Simulation summary

diamond cubic Si, rhenium interstitial (Reᵢ), charge 0, spin 1/2, about D2 symmetry, nucleus: Si with 4 Si at 2.35 to 2.39 Å and 1 Re at 2.72 Å, 2.72 Å from the atom with the most spin, mean of 2 alike, the lower in isotropic coupling's size of 2 such / PBEsol on HSE06 geometries (remark: not a gapped ground state in this method; sensitive to the k-mesh) / integrated spin magnetization in the atom's Voronoi volume 0.010 electrons